Computed values

crystal	symmetry	method	result
CsCoS2	Immm	DFT (r2SCAN)	largest atomic moment 2.25 μB; magnetisation 0.00 T; lead of parallel spins over the best other order -45.9 meV per magnetic atom
RbCoGe2O6	C2/c	hybrid DFT (HSE06)	theoretical least direct gap 3.24 eV